DFT results

Task: estimate the HSE06 on r2SCAN geometries result for an O atom (bonded to 1 In, 2 Ga and 1 Zn; 3.46 Å from the defect) at an O vacancy holding two H (charge +2; as one H on metal and a hydroxyl; the missing O was bonded to 1 In and 2 Ga; nearest metals Ga at 1.7 Å, In at 2.2 Å, Ga at 2.5 Å, Zn at 3.0 Å and Ga at 3.5 Å) in a-InGaZnO4 at a low density of 5.53 g/cm³ (remark: such values missed their lab check; a learned potential made the glass).
Answer: ¹⁷O quadrupolar coupling constant C_Q 2.39 MHz

Q: What does LAK on r2SCAN geometries give for an O atom (bonded to 3 In and 1 Ga at 1.91 to 2.34 Å) in a-InGaO (In:Ga = 3:1) (melt-quench model no. 2, without defects) (remark: such values missed their lab check; a learned potential made the glass)?
A: The ¹⁷O quadrupolar coupling constant C_Q is 2.31 MHz.

Q: What does LAK on r2SCAN geometries give for an O atom (bonded to 2 In and 2 Zn; 3.01 Å from the defect) at interstitial H (charge +1; as a hydroxyl; nearest metals Zn at 2.5 Å, Zn at 2.6 Å, In at 2.8 Å, Zn at 2.9 Å and Zn at 3.0 Å) in amorphous In-Ga-Zn oxide (In:Ga:Zn = 2:1:2) (remark: such values missed their lab check; a learned potential made the glass)?
A: The ¹⁷O quadrupolar coupling constant C_Q is 3.31 MHz.

Task: estimate the HSE06 on r2SCAN geometries result for an O atom (bonded to 1 In and 3 Zn at 1.96 to 2.15 Å) in amorphous In-Ga-Zn oxide (In:Ga:Zn = 5:1:6) (defect-free, quenched sample 4) (remark: such values missed their lab check; a learned potential made the glass).
Answer: ¹⁷O quadrupolar coupling constant C_Q -2.59 MHz

Task: estimate the HSE06 on r2SCAN geometries result for an O atom (bonded to 1 In, 1 Ga and 2 Zn; 3.03 Å from the defect) at an O vacancy holding two H (charge 0; as two H on metals; the missing O was bonded to 3 In and 1 Zn; nearest metals In at 2.1 Å, Zn at 2.3 Å, In at 2.5 Å, In at 2.6 Å and Zn at 3.4 Å) in amorphous In-Ga-Zn oxide (In:Ga:Zn = 1:1:2) (remark: such values missed their lab check; a learned potential made the glass; includes a lasting rearrangement of the glass).
Answer: ¹⁷O quadrupolar coupling constant C_Q -3.21 MHz

Q: What does LAK on r2SCAN geometries give for an O atom (bonded to 1 In, 2 Ga and 1 Zn; 3.13 Å from the defect) at an O vacancy (charge 0; the missing O was bonded to 1 In, 2 Ga and 1 Zn; nearest metals Ga at 1.6 Å, In at 1.7 Å, Ga at 2.5 Å, Zn at 2.6 Å and In at 3.8 Å) in non-crystalline In–Ga–Zn oxide with [In]:[Ga]:[Zn] = 1:2:1 (remark: such values missed their lab check; a learned potential made the glass)?
A: The ¹⁷O quadrupolar coupling constant C_Q is 1.83 MHz.

Q: What does DFT-r2SCAN give for an O atom (bonded to 3 Ga; 2.79 Å from the defect) at an O vacancy holding one H (charge +1; as H on metal; the missing O was bonded to 1 In and 2 Ga; nearest metals Ga at 1.8 Å, In at 2.0 Å, Ga at 2.7 Å, Ga at 3.0 Å and In at 3.2 Å) in a-InGaO (In:Ga = 1:1) (remark: such values missed their lab check; a learned potential made the glass)?
A: The ¹⁷O quadrupolar coupling constant C_Q is 6.07 MHz and the quadrupolar asymmetry is 0.60.

Task: estimate the DFT-r2SCAN result for an O atom (bonded to 1 In, 1 Ga and 1 Zn; 3.45 Å from the defect) at interstitial H (charge +1; as a hydroxyl; nearest metals Zn at 2.4 Å, In at 2.5 Å, In at 2.7 Å, Ga at 3.0 Å and In at 3.0 Å) in non-crystalline In–Ga–Zn oxide with [In]:[Ga]:[Zn] = 3:1:2 (remark: such values missed their lab check; a learned potential made the glass).
Answer: ¹⁷O quadrupolar coupling constant C_Q 5.18 MHz and quadrupolar asymmetry 0.20